DFT results

Crystal & Theory & γ_int [J/m²] \\
\hline
In on GaSb(001) & r2SCAN & 0.28 \\